Calculated properties

Q: What does HSE06 hybrid DFT give for interstitial O next to La-site Ge in A-La2O3 (charge +2, spin 1/2, about C1 symmetry, nucleus: La with 8 O at 2.31 to 3.20 Å, 2.58 Å from the atom with the most spin) (remark: the isotropic part lacks core polarization)?
A: The principal ¹³⁹La hyperfine value (smallest in size) is -4.93 MHz, the principal ¹³⁹La hyperfine value (middle in size) is -10.1 MHz and the principal ¹³⁹La hyperfine value (largest in size) is -10.6 MHz.